Calculated properties

## AgHfNbO5 (C2/c)
LDA results
remark: doubtful: it includes the strain energy of another functional's geometry
E_form: -2.7 eV per atom

## La4HfZr3Ge4 (C2/m)
HSE06 results
E_form: -0.7 eV per atom

## Fe₃Ga₂Al (P4/mmm, tetragonal)
AM05 results
E_form: -0.2 eV per atom

## Sr₄PbTe₅ (I4/m, tetragonal)
rev-vdW-DF2 results
E_form: -1.5 eV per atom

## SrPt₃Cu₂ (P6/mmm, hexagonal)
PET-OMat-S (machine-learned potential) results
E_form: -0.5 eV per atom

## zinc-blende BP (F-43m)
HSE06 results
remark: doubtful: it includes the strain energy of another functional's geometry
E_form: -0.5 eV per atom
measured: formation enthalpy -27.6 kcal/mol (cubic, 298 K)

## TaNb₇Pt₄ (I4mm, tetragonal)
optB88-vdW results
remark: doubtful: it includes the strain energy of another functional's geometry
E_form: -0.4 eV per atom

## CsLiGeF6 (P312)
PET-MAD-S 1.6 (machine-learned potential) results
E_form: -3.0 eV per atom